Computed values

## AgCd2AlS4 (silver cadmium aluminum sulfide) (I-42m)
PET-OMat-S+D3(BJ) (machine-learned potential) results
cell volume per atom: 23 Å³ per atom